We ran HSE06 on r2SCAN+rVV10 geometries on polar orthorhombic (Pca21) Hf0.5Zr0.5O2 with Mg on 6.25% of the cation sites and compensating vacancies on 3.12% of the O sites ((111) film at -2% biaxial strain, one quasi-random Hf15Zr15Mg2O62 cell, lowest unconstrained path found for polarization reversal in 32 formula units) (remark: not checked against measurements) and found that its ΔE_sw (switching barrier) is 13.8 meV per formula unit.